Computed values

GGA-PBEsol predicts that the (110) surface of Ni3CuAl2 [P4/mmm] (8.2 Å film) has a work function of 4.81 eV.
r2SCAN meta-GGA gives a (010) film of ScPdAu4 (about 9 Å thick (on the ordered crystal's own axes), with Cu for the outermost Au) a work function of 4.55 eV.
HSE06 hybrid DFT gives a (100) film of PdAuSn6Sb2 (about 12 Å thick (on the ordered crystal's own axes), with Bi for the outermost Sn) a work function of 4.14 eV.
r2SCAN meta-GGA gives a Mg₃ZnAl(110) slab [No. 12] (t_film = 16.7 Å) a work function of 3.80 eV.